* bare Cu(111), reaction IiPr → C9H15N2* + H* (by C-H scission; IiPr = 1,3-diisopropylimidazol-2-ylidene), 1.48 nm² cell, gas at 10 Pa: transition-state theory on optB88-vdW//r2SCAN+rVV10 (remark: r2SCAN+rVV10 missed its lab check on sticking probabilities; assumes that the H is carried off) log10 of the net rate per site in s⁻¹, ignoring competing reactions (150 °C) -4.2, log10 of the net rate per site in s⁻¹, ignoring competing reactions (250 °C) -1.0, log10 of the net rate per site in s⁻¹, ignoring competing reactions (350 °C) 1.2, log10 of the net rate per site in s⁻¹, ignoring competing reactions (450 °C) 2.6
* gaseous MnCl(CO)5⁻, doublet, anion of: pentacarbonylchloromanganese: ωB97X-D3(BJ) zero-point energy 1.162 eV
* amorphous oxide with a metal composition of In:Ga:Zn = 1:2:1, Ga atom (bonded to 4 O; 3.03 Å from the defect) at an O vacancy holding two H (charge +2; as one H on metal and a hydroxyl; the missing O was bonded to 1 In, 2 Ga and 1 Zn; nearest metals Zn at 1.8 Å, In at 2.0 Å, Ga at 2.4 Å, Ga at 2.8 Å and Ga at 3.2 Å): LAK on r2SCAN geometries (remark: such values missed their lab check; a learned potential made the glass; includes a lasting rearrangement of the glass) quadrupole coupling C_Q of ⁷¹Ga 15.2 MHz
* (210) twin in C54-TiSi₂, with c the longest axis and a the shortest: r2SCAN (remark: not checked against measurements) grain boundary energy 1.675 J/m², excess volume per area 0.33 Å
* LaF₃(0001), ligand transfer F* + SiCl4 → Cl* + SiFCl3, which hands Cl to a top La atom (originally bonded to 9 F; already with 2 Cl in place of as many F), 1.33 nm^2 surface supercell: transition-state theory on r2SCAN+rVV10 (remark: this method missed its lab check on barriers; a higher saddle may lie on the way; other bonds change too) log10 of the rate of crossing the barrier in s⁻¹ (from the gas at 1 Torr, per free site, 150 °C) 0.2, log10 of the rate of crossing the barrier in s⁻¹ (from the gas at 1 Torr, per free site, 250 °C) 0.3, log10 of the rate of crossing the barrier in s⁻¹ (from the gas at 1 Torr, per free site, 350 °C) 0.5, log10 of the rate constant of crossing the barrier in s⁻¹ (from the adsorbed state, 150 °C) 4.4, log10 of the rate constant of crossing the barrier in s⁻¹ (from the adsorbed state, 250 °C) 5.8, log10 of the rate constant of crossing the barrier in s⁻¹ (from the adsorbed state, 350 °C) 6.8
* α-cristobalite SiO₂(101) with 4.9 single Si-OH groups per nm², reaction O-H* + Y(MeCp)3 → O-Y(MeCp)2* + MeCpH (first ligand exchange), periodic surface cell, 1.63 nm²: HSE06-D3(BJ)//r2SCAN+rVV10 (remark: not checked against measurements) adsorption energy before reaction (negative if bound) -1.44 eV, reaction energy (from the separated reactants to the separated products) -0.92 eV, reaction energy (from the separated reactants to the separated products, at the best site found) -1.16 eV, reaction energy (from the separated reactants to the adsorbed products, before desorption) -1.68 eV, desorption energy of the gaseous product 0.76 eV
* hydrogen-passivated Si₀.₅Ge₀.₅(100)-2×1 surface (one H on each dimer atom), Hf atom (in C4H12HfO4; bonded to 4 O, and to Ge of the surface) of reacted Hf(OMe)4 (inserted into a surface Ge-Si bond), at a coverage of 0.82/nm²: r2SCAN ΔSCF on r2SCAN+rVV10 geometries (remark: its lab check passed, but had no case like this; one random arrangement of the alloy; its calibration, in a metal, may not carry over; other products may be lower; less sure for a transition metal in a compound) core-level Hf 4f7/2 binding energy (from the vacuum level of the adsorbate-free surface, calibrated to one measured line) 20.82 eV
* gas-phase ion-pair formation e⁻ + Si(allyl)F3 → SiF3⁻ + allyl⁺ + e⁻: CCSD(T)//ωB97X-D3(BJ) (remark: not checked against measurements) thermochemical threshold energy at 0 K 9.35 eV
* amorphous Si3N4 with 4.3 NH2 and 4.3 NH per nm², reaction [C2H2O2]H* + RuO4 → [C2H2O2]ORuO2(OH)* at a full inhibitor layer of acetic acid (bound by AcOH + NH2* → C2H3O2* + NH3; 4.3 per nm²), 1.16 nm² cell, gas at 10 Pa: transition-state theory on rev-vdW-DF2//r2SCAN+rVV10 (remark: not checked against measurements; from a constrained structure, not a true saddle; its edge-sharing tetrahedra may be unusually reactive; one patch of a glass that a learned potential made; the slab has a lower form; with estimated vibrations) log10 of the net rate per site in s⁻¹, ignoring competing reactions (150 °C) -7.0, log10 of the net rate per site in s⁻¹, ignoring competing reactions (250 °C) -6.1, log10 of the net rate per site in s⁻¹, ignoring competing reactions (350 °C) -7.0
* O₃ on TiN(111) with θ(O) = 1 ML in the next N lattice positions and θ(H) = 1/3 ML on top of the O, coverage 1.08 per nm², reacted: split into O (on Ti) and O2 (on Ti), 1 O-O bond opened: r2SCAN+rVV10 (remark: not checked against measurements; an idealized termination; other products may be lower) reactive adsorption energy from the gas (negative if exothermic) -7.60 eV
* L12 Al3Sc(111) / MnP-type NiSi(010) junction, listed from the bottom up, strained by up to 1.9%, each crystal's close-packed rows turned from the last one's by 14°: LAK + Landauer transport (remark: the same calculation in r2SCAN missed its lab check on sharp joins of pure metals; an idealized interface) specific resistance 1.85 fΩ m², mean electron reflection probability 50.3 %, Landauer conductance per area 0.2725 ×10¹⁵ S/m²
* amorphous-phase Ta₄₀W₃₅Si₂₅, non-spin-polarized: RPBE on rescaled r2SCAN cells (remark: not checked against measurements; a learned potential made the glass) density 14.27 g/cm³
* ferroelectric Pca2_1 Hf₀.₅Zr₀.₅O₂(001) film sandwiched between Rh(110) electrodes under short-circuit conditions, 8 cation planes thick, ordered alloy, fcc Rh strained to fit the film, abrupt single-domain model, polarization counted from cubic fluorite, polarized from bottom to top, with one O vacancy in the outermost layer at the top interface, one per 79 Å², neutral cell, planes counted from the interface that the polarization points away from: r2SCAN+rVV10 (remark: not checked against measurements) out-of-plane polar cation-anion offset in cation plane 2 0.29 Å, out-of-plane polar cation-anion offset in cation plane 3 0.30 Å, out-of-plane polar cation-anion offset in cation plane 4 0.30 Å, out-of-plane polar cation-anion offset in cation plane 5 0.30 Å, out-of-plane polar cation-anion offset in cation plane 6 0.30 Å, out-of-plane polar cation-anion offset in cation plane 7 0.32 Å
* monoclinic (P21/c) ZrO2 with Zn on 3.12% of the cation sites and compensating vacancies on 1.56% of the O sites, clamped to the polar phase's (111) plane at +2% biaxial strain, in its own lowest orientation, one quasi-random Zr31ZnO63 cell: PBEsol (remark: not checked against measurements) shortest edge of the pseudocubic cell 4.966 Å, middle edge of the pseudocubic cell 5.118 Å, longest edge of the pseudocubic cell 5.331 Å
* Cl substituting for Co at the Σ9 (221)[1-10] symmetric tilt grain boundary in fluorite CoSi2, solute coverage of one atom per 1.27 nm²: PBEsol (remark: not checked against measurements) segregation energy from a substitutional site in bulk CoSi2 (negative if bound) (most stable site) -0.22 eV
* gas-phase reaction CH3C(O)OH + cyclo[OSiH2OSiH2] → CH3C(O)OSiH2OSiH2OH, second reactant: a molecular model of a siloxane ring of two Si; surface modeled: silica: CCSD(T)//ωB97X-D3(BJ) (remark: not checked against measurements) reaction enthalpy at 298 K -136.2 kJ/mol
* freestanding Hf₀.₅Zr₀.₅O₂ membrane with (011) faces and 8 cation layers, derived from the polar oIII polymorph (Pca2_1), polar c axis, layer-by-layer Hf/Zr ordering, OH⁻ and H⁺ adsorbed on the positive and negative faces respectively, each at 2 per 37 Å²: r2SCAN on r2SCAN+rVV10 geometries (remark: not checked against measurements) energy of the crystal that it was cut from relative to the bulk monoclinic (P21/c) phase 54.6 meV per cation
* amorphous Al₂O₃ with 7.2 OH/nm², reaction O-H* + MoCl5 → O-MoCl4* + HCl at a full inhibitor layer of hexanethiol (bound by HexSH + OH* → C6H13S* + H2O; 4.5 per nm²), less one molecule per cell,, simulation cell cross-section 1.11 nm²: r2SCAN+rVV10 (remark: one patch of a glass that a learned potential made; the slab has a lower form) reacting H-Cl distance at the transition state 1.49 Å, reacting Mo-O distance at the transition state 1.91 Å, reacting O-H distance at the transition state 1.29 Å, reacting Mo-Cl distance at the transition state 2.66 Å
* Br₂ adsorbate on the clean (0001) surface of cobalt, coverage 1.19 per nm², reacted: split into 2 × Br (on Co), 1 Br-Br bond opened: rev-vdW-DF2 shortest bond from adsorbate Br to surface Co 2.47 Å
* Si-doped, O-deficient polar orthorhombic Pca2_1 ZrO₂ with Si on 6.25% of cation sites and uncompensated vacancies on 1.56% of O sites, stress-free, one Zr₃₀Si₂O₆₃ SQS, monodomain, 1 = long axis, 3 = polarization direction with fluorite as the nonpolar reference: PBEsol (remark: not checked against measurements) elastic constant C44 74 GPa, elastic constant C55 52 GPa, elastic constant C66 92 GPa
* 2H-MoSe2 (P63/mmc), Sn on Se's site: DD-RSH-CAM emission width at 300 K (electron capture at charge 0) 0.19 eV
* gaseous Sn(iPr)(NMe2), name: (dimethylamido)(isopropyl)tin: binary-encounter-Bethe (BEB) theory on Hartree-Fock orbitals with an ωB97M-V threshold (remark: not checked against measurements) electron-impact ionization rate coefficient (Maxwellian electrons, kT = 2 eV) 1.1e-15 m³/s, electron-impact ionization rate coefficient (Maxwellian electrons, kT = 3 eV) 6.4e-15 m³/s, electron-impact ionization rate coefficient (Maxwellian electrons, kT = 5 eV) 3.4e-14 m³/s, electron-impact ionization rate coefficient (Maxwellian electrons, kT = 10 eV) 1.5e-13 m³/s
* amorphous HfO₂ with 6.7 OH groups/nm², surface Hf atom (bonded to 6 O, and to N of the adsorbate; 3.0 Å below the adsorbate-free surface's top heavy atom) beside the adsorbed product of the step O-H* + Hf(NMe2)4 → O-Hf(NMe2)3* + HNMe2, at a coverage of 0.84/nm²: PBEsol ΔSCF on r2SCAN+rVV10 geometries (remark: its lab check passed, but had no case like this; one small patch, and a learned potential made the glass; its calibration, in a metal, may not carry over; the product may have lower forms; less sure for a transition metal in a compound) core-level Hf 4f7/2 binding energy (from the vacuum level of the adsorbate-free surface, calibrated to one measured line) 20.66 eV
* WSe₂-on-WSe₂-on-MoSe₂ trilayer whose bottom, middle and top layers occupy AbA, CaC and AcA sites, stacking listed bottom to top, anions in uppercase, layers strained to a common in-plane lattice constant: optB86b-vdW (remark: not checked against measurements) valence band maximum relative to the vacuum above -5.106 eV, conduction band minimum relative to the vacuum above -3.985 eV
* gaseous Mg(NH2)(OiPr), name: amido(isopropoxo)magnesium: ωB97M-V//ωB97X-D3(BJ) N 2p share of the orbital emptied by vertical ionization 90 %, O 2p share of the orbital emptied by vertical ionization 7 %, root-mean-square radius of the orbital emptied by vertical ionization 1.6 Å
* asymmetric 70° grain boundary in hexagonal close-packed ruthenium with boundary planes (10 6̄ 4̄ 1)/(8 6̄ 2̄ 9̄): r2SCAN excess volume per area 0.29 Å, shortest Ru-Ru distance 2.39 Å
* ZrO₂:(In,Nb) in the polar Pca2₁ phase, on 12.5% and 12.5% of cation sites respectively, unstressed, one Zr₂₄In₄Nb₄O₆₄ SQS, uniform polarization inversion, SA-type oxygen displacement across the cation planes, Pbcm structure on the path: r2SCAN+rVV10 mean travel of the anions relative to the cations 0.703 Å, effective charge of an anion over its travel -2.02 e
* Si–N bond cleavage in Si(OH)₃-NHCH₃ (a cluster model of SiCN) by OH⁻ in aqueous solution, 3 added explicit waters, c(etchant) = 1 mol/L, along the associative path: LC-ωPBE-D3(BJ)/SMD//B3LYP-D4 (remark: this method missed its lab check) Gibbs energy of the fourth transition state relative to the separated reactants (Si-N breaks, 25 °C) -4.2 kJ/mol, Gibbs energy of the product complex relative to the separated reactants (25 °C) -51.8 kJ/mol
* otherwise Cl-covered Si(001) with a (2×1) reconstruction, reaction Cl* + H* → HCl(g) (recombinative desorption) at the two atoms of one dimer (Si-Cl and Si-H), periodic surface cell, 2.36 nm²: transition-state theory on HSE06-D3(BJ)//r2SCAN+rVV10 with a ωB97M-V cluster correction (remark: r2SCAN+rVV10 missed its lab check on barriers; the products lie above the transition state; the saddle may be that of another motion) log10 of the rate constant of crossing the barrier in s⁻¹ (400 °C) -5.2, log10 of the rate constant of crossing the barrier in s⁻¹ (600 °C) -0.8, log10 of the rate constant of crossing the barrier in s⁻¹ (800 °C) 2.0, log10 of the rate constant of crossing the barrier in s⁻¹ (1000 °C) 3.9
* polar orthorhombic (Pca21) HfO2 with Sr on 6.25% of the cation sites and compensating vacancies on 3.12% of the O sites, (111) film at +2% biaxial strain, one quasi-random Hf30Sr2O62 cell: r2SCAN+rVV10 (remark: the polar phase is strongly distorted) mean Born effective charge of Sr 2.61 e, mean Born effective charge of Hf 5.15 e, mean Born effective charge of O -2.58 e
* gas-phase reaction Al(tBu)Cl2 → AlHCl2 + Me2C=CH2: ωB97M-V//PBE0-D3(BJ) (remark: not checked against measurements) reaction enthalpy at 298 K 97.5 kJ/mol, Gibbs energy of reaction at 298 K and 1 bar 53 kJ/mol, Gibbs energy of reaction at 500 K and 1 bar 20 kJ/mol, Gibbs energy of reaction at 700 K and 1 bar -12 kJ/mol
* neutral aqueous hydrolysis of SiH(GeH₃)(OH)–GeH₃ (a cluster mimicking SiGe) at the Si–Ge bond, direct reaction in pure water with 3 more waters included explicitly, no intermediate adduct: ωB97M-V/SMD//B3LYP-D4 (remark: this method missed its lab check) Gibbs energy of the reactant complex relative to the separated reactants (25 °C) 12.0 kJ/mol, Gibbs energy of the first transition state relative to the separated reactants (Si-O forms, Si-Ge breaks and H transfer, 25 °C) 83.0 kJ/mol, Gibbs energy of the intermediate relative to the separated reactants (with the bond broken and a new group on the center, 25 °C) 65.0 kJ/mol, Gibbs energy of the product complex relative to the separated reactants (25 °C) -70.8 kJ/mol